Calculated properties

- stannite-type Cu2CdGeTe4: r2SCAN+rVV10 theoretical density 6.06 g cm⁻³, E_compound − E_competing phases 13 meV/atom, cohesive energy of the solid 3.16 eV/atom; vs lab value: density = 6.05 g/cm³ (tetragonal)
- tetragonal SrNdCoO4 in #107: r2SCAN theoretical density 6.81 g cm⁻³, E_compound − E_competing phases -19 meV/atom
- hexagonal Zr5BSb3 in #193, (11-20) facet: r2SCAN surface formation energy 1.31 J m-2
- tetragonal Cu3AsSe4 in #121: r2SCAN+rVV10 theoretical density 5.72 g cm⁻³, E_compound − E_competing phases -6 meV/atom, cohesive energy of the solid 3.46 eV/atom, total DOS at the Fermi energy 0.23 per eV per atom; vs lab value: density = 5.61 g/cm³